Computed values

- breaking of the Ge-H bond by aqueous OH⁻ in germanium modeled as the cluster Ge(GeH3)3-H, 3 extra explicit H2O, [etchant] = 1 M, direct route, no adduct: r²SCAN-D4/SMD//B3LYP-D4 (remark: this method missed its lab check) Gibbs free energy of the reactant complex relative to the separated reactants at 25 °C 28.3 kJ/mol, Gibbs free energy of the intermediate (bond cleaved, new group on the central atom) relative to the separated reactants at 25 °C 110.4 kJ/mol, ΔG‡(TS2, H transfer) measured from the separated reactants at 25 °C 109.5 kJ/mol, product-complex free energy at 25 °C, referenced to the free reactants 13.3 kJ/mol
- Si-Si scission by HF(aq) (Si model cluster: SiHF2-SiH3), associative attack at 1 molar etchant, with 3 more water molecules included explicitly: r²SCAN-D4/SMD//B3LYP-D4 (remark: this method missed its lab check) Gibbs free energy of the reactant complex relative to the separated reactants at 25 °C 22.3 kJ/mol, G_rel of the 1st TS (Si–F formation with 2-fold H transfer, 25 °C, separated reactants as reference) 22.7 kJ/mol, Gibbs energy of the addition intermediate at 25 °C measured from the isolated reactants 8.8 kJ/mol, TS2 free energy referenced to the infinitely separated reactants (Si–Si bond rupture and H transfer, 25 °C) 69.1 kJ/mol, product-complex free energy at 25 °C, referenced to the free reactants -100.6 kJ/mol
- HF2⁻-mediated Si–O bond scission in aqueous Si(OH)3-OGa(OH)2(H2O) (a molecular model of gallium silicate), associative attack at 1 molar etchant, with 3 more water molecules included explicitly: PBE0-D3(BJ)/SMD//B3LYP-D4 (remark: this method missed its lab check; includes the metal's uptake of water; the metal may hold too few waters; forms with a further bridge, which can be much lower, were left out) Gibbs free energy of the reactant complex relative to the separated reactants at 25 °C -20.9 kJ/mol, ΔG for forming the first intermediate, an adduct, from the separate reactants at 25 °C 26.9 kJ/mol, Gibbs free energy of TS2 (2 H transfers) relative to the separated reactants at 25 °C 26.8 kJ/mol, relative Gibbs energy of the adduct INT2 (25 °C, separated reactants as zero) 6.1 kJ/mol, ΔG(separated reactants → Si-O cleavage TS3) at 25 °C 16.4 kJ/mol, product-complex free energy at 25 °C, referenced to the free reactants -22.4 kJ/mol
- aqueous cleavage of the Si-N bond of Si(OH)3-NHSiH3 (a cluster model of silicon nitride) by H2O2 (keeping its O-O bond), associative attack at 1 molar etchant, with 3 more water molecules included explicitly: ωB97M-V/SMD//B3LYP-D4 (remark: this method missed its lab check) Gibbs free energy of the reactant complex relative to the separated reactants at 25 °C 18.1 kJ/mol, ΔG for forming the first intermediate, an adduct, from the separate reactants at 25 °C 90.4 kJ/mol, relative Gibbs energy of the adduct INT2 (25 °C, separated reactants as zero) 23.3 kJ/mol, ΔG(separated reactants → Si-N cleavage TS3) at 25 °C 36.7 kJ/mol, product-complex free energy at 25 °C, referenced to the free reactants 3.1 kJ/mol
- the aqueous cleavage of the Si-Si bond of SiH2(OH)-SiH2SiH3 (a cluster model of silicon) by OH⁻, 3 further explicit waters, etchant at 1 mol/L, associative path: ωB97M-V/SMD//B3LYP-D4 (remark: this method missed its lab check) Gibbs free energy of the reactant complex relative to the separated reactants at 25 °C -15.5 kJ/mol, Gibbs energy of activation Δ‡G for TS1 measured from the isolated reactants (formation of the Si-O bond, 25 °C) 31.6 kJ/mol, ΔG for forming the first intermediate, an adduct, from the separate reactants at 25 °C 10.3 kJ/mol, ΔG(separated reactants → Int2) at 25 °C, with the bond cleaved and a new substituent on the central atom -23.8 kJ/mol, ΔG(TS3, H transfer) vs. separated reactants at 25 °C -12.3 kJ/mol, product-complex free energy at 25 °C, referenced to the free reactants -107.5 kJ/mol
- aqueous oxidation of the Si-Si bond of Si(OH)-Si at a corner of a ten-atom cage cut from silicon and capped with H, as on a (111) face (a cluster model of silicon) by peracetic acid, 3 additional explicit water molecules, 1 M etchant, stepwise oxidation: ωB97M-V/C-PCM//B3LYP-D4 (remark: this method missed its lab check) Gibbs free energy of the reactant complex relative to the separated reactants at 25 °C 23.1 kJ/mol, G_rel of the 1st TS (Si–O formation with 2-fold H transfer, 25 °C, separated reactants as reference) 88.5 kJ/mol, Gibbs energy of the addition intermediate at 25 °C measured from the isolated reactants 81.7 kJ/mol, G_rel of TS2 (Si–O formation, Si–Si and O–O scission, 25 °C, zero at isolated reactants) 96.1 kJ/mol, product-complex free energy at 25 °C, referenced to the free reactants -480.8 kJ/mol
- the aqueous cleavage of the Si-H bond of SiH(GeH3)2-H (a cluster model of SiGe) by HF2⁻, 3 further explicit waters, etchant at 1 mol/L, associative path: r²SCAN-D4/SMD//B3LYP-D4 (remark: this method missed its lab check) Gibbs free energy of the reactant complex relative to the separated reactants at 25 °C 30.0 kJ/mol, Gibbs energy of activation Δ‡G for TS1 measured from the isolated reactants (formation of the Si-F bond, 25 °C) 57.8 kJ/mol, Gibbs energy of the addition intermediate at 25 °C measured from the isolated reactants 54.8 kJ/mol, ΔG‡ of TS2 (Si–H scission with H transfer, 25 °C) measured from the separated reactants 69.5 kJ/mol, product-complex free energy at 25 °C, referenced to the free reactants -40.8 kJ/mol
- the aqueous oxidation of the Si-Si bond of SiH(OH)2-SiH3 (a cluster model of silicon) by HO2⁻, 3 further explicit waters, etchant at 1 mol/L, multistep oxidation: ωB97M-V/SMD//B3LYP-D4 (remark: this method missed its lab check) Gibbs free energy of the reactant complex relative to the separated reactants at 25 °C -13.6 kJ/mol, Gibbs energy of activation Δ‡G for TS1 measured from the isolated reactants (formation of the Si-O bond, 25 °C) 12.2 kJ/mol, Gibbs energy of the addition intermediate at 25 °C measured from the isolated reactants -5.1 kJ/mol, Gibbs free energy of TS2 (Si–O formation, Si–Si and O–O cleavage, H transfer) relative to the separated reactants at 25 °C 14.8 kJ/mol, product-complex free energy at 25 °C, referenced to the free reactants -557.2 kJ/mol